Q: What does transition-state theory on rev-vdW-DF2//r²SCAN+rVV10 (no better than guessing on published processes) give for the initial uptake of dicarbonyl(cyclopentadienyl)(ethyl)ruthenium with no inhibitor on clean Ru(0001) compared with amorphous HfO2 with an OH density of 6.7 nm⁻² (partial pressure of the precursor: 10 Pa) (remark: this method missed its lab check on sticking probabilities; first steps on ideal surfaces, not a film's selectivity; one patch of a glass that a learned potential made; this approach missed its lab check on selectivity; uptake on HfO2 may be too high; uptake on Ru(0001) may be too high)?
A: The log10 of the Ru(0001)/HfO2 uptake rate ratio at 150 °C is 12.1, the log10 of the Ru(0001)/HfO2 uptake rate ratio at 250 °C is 10.9 and the log10 of the Ru(0001)/HfO2 uptake rate ratio at 350 °C is 10.1.